First-principles data

An oxygen vacancy (V_O) in alpha-quartz GeO2 (#152) (M_tot = 1 μ_B at q = +1, M_tot = 0 μ_B at q = 0, metastable state at q = 0) was studied in DFT (r2SCAN) (remark: one charge is never the lowest (negative U); this method missed its lab check), where its transition level above valence band (+1/0) equals 2.69 eV and its transition level below conduction band (+1/0) equals 1.53 eV.
Within DD-r²SCAN, a vacancy of Si next to interstitial H in zinc-blende SiGe (F-43m) (an ordered alloy, net spin 2 μB at charge -1 and 1 μB at charge -2) (remark: the spin is unsure) is found to have a transition level above valence band (-1/-2) of 0.86 eV and a transition level below conduction band (-1/-2) of 0.24 eV.